Within DFT (r2SCAN), U4B3C5 (Pmm2, #25) (+3.6% uniaxial deformation along [100]) is found to have a volume of 11.8 Å³/atom.
Within r²SCAN+rVV10, Mo2CrRuN4 (P-3m1) (P-3m1 order with 18% unlike pairs) is found to have a volume of 9.4 Å³/atom.
ZnSnPb2Te4 (P4/mmm, #123) (P = 6 GPa) was studied in DFT (r2SCAN), where its volume equals 28.5 Å³/atom.
Within SevenNet-l3i5 (machine-learned potential), Pb4SbBr5 (C2/m, #12) is found to have a volume of 40.6 Å³/atom.